Calculated properties

The (112) surface of ThSi2-type YSi2 in I41/amd (slab: large) was studied in RPBE, where its energy of hydrogen adsorption with the revised Perdew–Burke–Ernzerhof (RPBE) functional equals 0.01 eV.

A (132) slab of MnFe5Al6 intermetallic in Cmmm, orthorhombic was studied in RPBE, where its energy of hydrogen adsorption with the revised Perdew–Burke–Ernzerhof (RPBE) functional equals -0.419 eV.

A (112) slab of LaPd2Ga2 intermetallic in P4/nmm, tetragonal was studied in RPBE, where its energy of hydrogen adsorption with the revised Perdew–Burke–Ernzerhof (RPBE) functional equals -0.19 eV.

Within RPBE, epsilon-Ag3Sn (001) is found to have an energy of hydrogen adsorption with the revised Perdew–Burke–Ernzerhof (RPBE) functional of 0.348 eV, a RPBE adsorption energy of CO of -0.01 eV and a RPBE-calculated ΔE_ads(H) − ΔE_ads(CO) of 0.36 eV.

A (100) slab of V2Ga5 intermetallic in P4/mbm, tetragonal (slab: large) was studied in RPBE, where its energy of hydrogen adsorption with the revised Perdew–Burke–Ernzerhof (RPBE) functional equals -0.699 eV.

Within RPBE, the (0001) surface of CaSn2As2 in R-3m (remark: relaxed again to a volume 9% larger than its try's) is found to have an energy of hydrogen adsorption with the revised Perdew–Burke–Ernzerhof (RPBE) functional of 0.99 eV.

Cu2HgGeSe2S2 (100) in C2, monoclinic was studied in RPBE (remark: relaxed again to a volume 9% larger than its try's), where its energy of hydrogen adsorption with the revised Perdew–Burke–Ernzerhof (RPBE) functional equals 0.83 eV.

Within RPBE, a (010) slab of niobium boride (Nb5B6) in Cmmm, orthorhombic is found to have an energy of hydrogen adsorption with the revised Perdew–Burke–Ernzerhof (RPBE) functional of -0.84 eV.

A (31-1) slab of Mg6AgIn3 intermetallic in P21/m, monoclinic was studied in RPBE, where its energy of hydrogen adsorption with the revised Perdew–Burke–Ernzerhof (RPBE) functional equals -0.11 eV.

A (100) slab of magnesium cadmium telluride (MgCd3Te4) in P-43m, cubic was studied in RPBE (remark: relaxed again to a volume 9% larger than its try's), where its energy of hydrogen adsorption with the revised Perdew–Burke–Ernzerhof (RPBE) functional equals 1.44 eV.

Li4Tb3Sn4 intermetallic in Immm, orthorhombic was studied in RPBE (remark: −0.50 eV on another face), where its energy of hydrogen adsorption with the revised Perdew–Burke–Ernzerhof (RPBE) functional equals 0.00 eV.

SrPd2Zn3 intermetallic in P6/mmm, hexagonal was studied in RPBE (remark: −0.35 eV on another face), where its energy of hydrogen adsorption with the revised Perdew–Burke–Ernzerhof (RPBE) functional equals -0.15 eV.